formula; functional; result
gaseous BiH2Br; PBE0-D3(BJ); "interatomic distance between the central bismuth atom and the hydrogen atom of the ligand 1.790 Å; interatomic distance between the central bismuth atom and the bromine atom of the ligand 2.599 Å; intrinsic atomic orbital charge on the central Bi 0.55 e; q_Bader(Bi), central atom 1.03 e"
gaseous BiH2(nPr); PBE0-D3(BJ); "interatomic distance between the central bismuth atom and the hydrogen atom of the ligand 1.790 Å; interatomic distance between the central bismuth atom and the carbon atom of the ligand 2.261 Å; intrinsic atomic orbital charge on the central Bi 0.41 e; q_Bader(Bi), central atom 0.85 e"